PBE0-D3(BJ) run on gas-phase reaction SiH3(NEtMe) → SiH3(NHMe) + C2H4 finished: magnitude of the transition state's imaginary frequency = 951 cm-1, C-H distance in the transition state (breaking bond) = 1.756 Å, N-C distance in the transition state (breaking bond) = 1.598 Å, N-H distance in the transition state (forming bond) = 1.128 Å
PBE0-D3(BJ) run on gas-phase reaction BiH2(NiPr2) → BiH3 + iPrN=CMe2 finished: magnitude of the transition state's imaginary frequency = 988 cm-1, C-H distance in the transition state (breaking bond) = 1.824 Å, Bi-N distance in the transition state (breaking bond) = 2.363 Å, Bi-H distance in the transition state (forming bond) = 2.096 Å
PBE0-D3(BJ) run on gas-phase reaction AsBr3 + NH3 → AsBr2(NH2) + HBr finished: magnitude of the transition state's imaginary frequency = 325 cm-1, N-H distance in the transition state (breaking bond) = 1.409 Å, As-Br distance in the transition state (breaking bond) = 3.501 Å, Br-H distance in the transition state (forming bond) = 1.598 Å, As-N distance in the transition state (forming bond) = 1.896 Å
ωB97M-V run on gas-phase reaction VBr4 + NH3 → VBr3(NH2) + HBr finished: magnitude of the transition state's imaginary frequency = 500 cm-1, N-H distance in the transition state (breaking bond) = 1.207 Å, V-Br distance in the transition state (breaking bond) = 3.602 Å, Br-H distance in the transition state (forming bond) = 1.766 Å, V-N distance in the transition state (forming bond) = 1.934 Å
PBE0-D3(BJ) run on gas-phase reaction Ti(OEt)4 → Ti(OH)(OEt)3 + C2H4 finished: magnitude of the transition state's imaginary frequency = 1829 cm-1, C-H distance in the transition state (breaking bond) = 1.327 Å, O-C distance in the transition state (breaking bond) = 1.993 Å, O-H distance in the transition state (forming bond) = 1.344 Å
PBE0-D3(BJ) run on gas-phase reaction SnMe3Et → SnHMe3 + C2H4 finished: magnitude of the transition state's imaginary frequency = 887 cm-1, C-H distance in the transition state (breaking bond) = 1.740 Å, Sn-C distance in the transition state (breaking bond) = 2.520 Å, Sn-H distance in the transition state (forming bond) = 1.946 Å
ωB97M-V run on gas-phase reaction Nb(OtBu)5 → Nb(OH)(OtBu)4 + Me2C=CH2 finished: magnitude of the transition state's imaginary frequency = 363 cm-1, C-H distance in the transition state (breaking bond) = 1.156 Å, O-C distance in the transition state (breaking bond) = 2.718 Å, O-H distance in the transition state (forming bond) = 1.724 Å
PBE0-D3(BJ) run on gas-phase reaction SiH3(OtBu) → SiH2 + tBuOH finished: magnitude of the transition state's imaginary frequency = 1579 cm-1, Si-H distance in the transition state (breaking bond) = 1.647 Å, Si-O distance in the transition state (breaking bond) = 1.828 Å, O-H distance in the transition state (forming bond) = 1.242 Å
PBE0-D3(BJ) run on gas-phase reaction SiMe3(NMe2) + NH3 → SiMe2(NH2)(NMe2) + CH4 finished: magnitude of the transition state's imaginary frequency = 805 cm-1, N-H distance in the transition state (breaking bond) = 1.121 Å, Si-C distance in the transition state (breaking bond) = 2.469 Å, C-H distance in the transition state (forming bond) = 1.618 Å, Si-N distance in the transition state (forming bond) = 1.919 Å
PBE0-D3(BJ) run on gas-phase reaction Se(NEt2)2 + H2O → Se(NEt2)(OH) + HNEt2 finished: magnitude of the transition state's imaginary frequency = 143 cm-1, O-H distance in the transition state (breaking bond) = 1.813 Å, Se-N distance in the transition state (breaking bond) = 2.483 Å, N-H distance in the transition state (forming bond) = 1.023 Å, Se-O distance in the transition state (forming bond) = 2.035 Å
PBE0-D3(BJ) run on gas-phase reaction Ni(acac)2 + H2 → NiH(acac) + Hacac, acac: acetylacetonato (remark: a ground state's spin is unsure) finished: magnitude of the transition state's imaginary frequency = 423 cm-1, H-H distance in the transition state (breaking bond) = 0.886 Å, Ni-O distance in the transition state (breaking bond) = 2.766 Å, O-H distance in the transition state (forming bond) = 1.470 Å, Ni-H distance in the transition state (forming bond) = 1.590 Å
PBE0-D3(BJ) run on gas-phase reaction TaBr5 + H2O → TaBr4(OH) + HBr finished: magnitude of the transition state's imaginary frequency = 495 cm-1, O-H distance in the transition state (breaking bond) = 1.452 Å, Ta-Br distance in the transition state (breaking bond) = 2.992 Å, Br-H distance in the transition state (forming bond) = 1.545 Å, Ta-O distance in the transition state (forming bond) = 2.006 Å
PBE0-D3(BJ) run on gas-phase reaction AgCp + H2O → Ag(OH) + CpH finished: magnitude of the transition state's imaginary frequency = 653 cm-1, O-H distance in the transition state (breaking bond) = 1.464 Å, Ag-C distance in the transition state (breaking bond) = 2.982 Å, C-H distance in the transition state (forming bond) = 1.255 Å, Ag-O distance in the transition state (forming bond) = 2.141 Å
PBE0-D3(BJ) run on the gas-phase reaction Mo(NtBu)2(NMe2)2 + H2O → Mo(NtBu)2(NMe2)(OH) + HNMe2 finished: magnitude of the transition state's imaginary frequency = 683 cm-1, O-H distance in the transition state (breaking bond) = 1.137 Å, Mo-N distance in the transition state (breaking bond) = 2.169 Å, N-H distance in the transition state (forming bond) = 1.354 Å, Mo-O distance in the transition state (forming bond) = 2.333 Å
PBE0-D3(BJ) run on the gas-phase reaction BMe2(NHMe) → BHMe2 + HN=CH2 finished: magnitude of the transition state's imaginary frequency = 330 cm-1, C-H distance in the transition state (breaking bond) = 2.103 Å, B-N distance in the transition state (breaking bond) = 1.777 Å, B-H distance in the transition state (forming bond) = 1.244 Å
PBE0-D3(BJ) run on the gas-phase reaction Rh(MeCp)(C2H4)2 + NH3 → Rh(NH2)(C2H4)2 + MeCpH finished: magnitude of the transition state's imaginary frequency = 376 cm-1, N-H distance in the transition state (breaking bond) = 1.647 Å, Rh-C distance in the transition state (breaking bond) = 3.353 Å, C-H distance in the transition state (forming bond) = 1.186 Å, Rh-N distance in the transition state (forming bond) = 2.022 Å
PBE0-D3(BJ) run on gas-phase reaction Al(CH3CH(CH2)CH3)2(N(CH3)2) → Al(CH3CH(CH2)CH3)(N(CH3)2)(CH3) + CH3CHCH2 finished: magnitude of the transition state's imaginary frequency = 461 cm-1, C-C distance in the transition state (breaking bond) = 2.141 Å, Al-C distance in the transition state (breaking bond) = 2.036 Å, Al-C distance in the transition state (forming bond) = 2.13 Å
PBE0-D3(BJ) run on gas-phase reaction SnH3(tBu) → SnH2 + isobutane finished: magnitude of the transition state's imaginary frequency = 935 cm-1, Sn-H distance in the transition state (breaking bond) = 1.691 Å, Sn-C distance in the transition state (breaking bond) = 2.620 Å, C-H distance in the transition state (forming bond) = 1.888 Å
PBE0-D3(BJ) run on gas-phase reaction BMe2(NHtBu) → BMe2(NH2) + Me2C=CH2 finished: magnitude of the transition state's imaginary frequency = 2038 cm-1, C-H distance in the transition state (breaking bond) = 1.313 Å, N-C distance in the transition state (breaking bond) = 2.183 Å, N-H distance in the transition state (forming bond) = 1.457 Å
PBE0-D3(BJ) run on gas-phase reaction SiH3(NEt2) + H2O → SiH3(OH) + HNEt2 finished: magnitude of the transition state's imaginary frequency = 1125 cm-1, O-H distance in the transition state (breaking bond) = 1.245 Å, Si-N distance in the transition state (breaking bond) = 1.866 Å, N-H distance in the transition state (forming bond) = 1.244 Å, Si-O distance in the transition state (forming bond) = 2.101 Å
PBE0-D3(BJ) run on gas-phase reaction CH3NC(CH3)NCH2 → CH3NCCH2 + CH2NH finished: magnitude of the transition state's imaginary frequency = 1234 cm-1, C-H distance in the transition state (breaking bond) = 1.279 Å, C-N distance in the transition state (breaking bond) = 2.283 Å, N-H distance in the transition state (forming bond) = 1.434 Å
PBE0-D3(BJ) run on the gas-phase reaction CoCp2 + NH3 → CoCp(NH2) + CpH (remark: a ground state's spin is unsure) finished: magnitude of the transition state's imaginary frequency = 651 cm-1, N-H distance in the transition state (breaking bond) = 1.562 Å, Co-C distance in the transition state (breaking bond) = 3.065 Å, C-H distance in the transition state (forming bond) = 1.219 Å, Co-N distance in the transition state (forming bond) = 1.894 Å
PBE0-D3(BJ) run on gas-phase reaction GaI3 + HF → GaFI2 + HI finished: magnitude of the transition state's imaginary frequency = 422 cm-1, F-H distance in the transition state (breaking bond) = 1.466 Å, Ga-I distance in the transition state (breaking bond) = 2.848 Å, I-H distance in the transition state (forming bond) = 1.722 Å, Ga-F distance in the transition state (forming bond) = 1.839 Å
PBE0-D3(BJ) run on gas-phase reaction Si(OiPr)4 + H2O → Si(OH)(OiPr)3 + iPrOH finished: magnitude of the transition state's imaginary frequency = 847 cm-1, O-H distance in the transition state (breaking bond) = 1.303 Å, Si-O distance in the transition state (breaking bond) = 1.805 Å, O-H distance in the transition state (forming bond) = 1.118 Å, Si-O distance in the transition state (forming bond) = 1.888 Å
PBE0-D3(BJ) run on gas-phase reaction TaEt5 + NH3 → TaEt4(NH2) + C2H6 finished: magnitude of the transition state's imaginary frequency = 1318 cm-1, N-H distance in the transition state (breaking bond) = 1.291 Å, Ta-C distance in the transition state (breaking bond) = 2.478 Å, C-H distance in the transition state (forming bond) = 1.412 Å, Ta-N distance in the transition state (forming bond) = 2.186 Å
PBE0-D3(BJ) run on gas-phase reaction Sn(OtBu)4 → Sn(OH)(OtBu)3 + Me2C=CH2 finished: magnitude of the transition state's imaginary frequency = 1450 cm-1, C-H distance in the transition state (breaking bond) = 1.274 Å, O-C distance in the transition state (breaking bond) = 2.140 Å, O-H distance in the transition state (forming bond) = 1.366 Å
PBE0-D3(BJ) run on the gas-phase reaction SeH(OSiMe3) → Se + SiMe3(OH) finished: magnitude of the transition state's imaginary frequency = 1546 cm-1, Se-H distance in the transition state (breaking bond) = 1.588 Å, Se-O distance in the transition state (breaking bond) = 1.982 Å, O-H distance in the transition state (forming bond) = 1.304 Å
PBE0-D3(BJ) run on gas-phase reaction Si(OEt)4 + H2O → Si(OH)(OEt)3 + EtOH finished: magnitude of the transition state's imaginary frequency = 887 cm-1, O-H distance in the transition state (breaking bond) = 1.291 Å, Si-O distance in the transition state (breaking bond) = 1.827 Å, O-H distance in the transition state (forming bond) = 1.129 Å, Si-O distance in the transition state (forming bond) = 1.882 Å
PBE0-D3(BJ) run on gas-phase reaction MgCp2 + HF → MgCpF + CpH finished: magnitude of the transition state's imaginary frequency = 773 cm-1, F-H distance in the transition state (breaking bond) = 1.186 Å, Mg-C distance in the transition state (breaking bond) = 3.146 Å, C-H distance in the transition state (forming bond) = 1.388 Å, Mg-F distance in the transition state (forming bond) = 1.909 Å
PBE0-D3(BJ) run on gas-phase reaction Ta(NtBu)(NMe2)3 + NH3 → Ta(NtBu)(NH2)(NMe2)2 + HNMe2 finished: magnitude of the transition state's imaginary frequency = 1242 cm-1, N-H distance in the transition state (breaking bond) = 1.273 Å, Ta-N distance in the transition state (breaking bond) = 2.240 Å, N-H distance in the transition state (forming bond) = 1.305 Å, Ta-N distance in the transition state (forming bond) = 2.264 Å
PBE0-D3(BJ) run on the gas-phase reaction TeHMe → Te + CH4 finished: magnitude of the transition state's imaginary frequency = 1042 cm-1, Te-H distance in the transition state (breaking bond) = 1.729 Å, Te-C distance in the transition state (breaking bond) = 2.385 Å, C-H distance in the transition state (forming bond) = 1.429 Å
PBE0-D3(BJ) run on the gas-phase reaction Sn(OiPr)4 + H2S → Sn(OiPr)3(SH) + iPrOH finished: magnitude of the transition state's imaginary frequency = 726 cm-1, S-H distance in the transition state (breaking bond) = 1.525 Å, Sn-O distance in the transition state (breaking bond) = 2.043 Å, O-H distance in the transition state (forming bond) = 1.350 Å, Sn-S distance in the transition state (forming bond) = 2.741 Å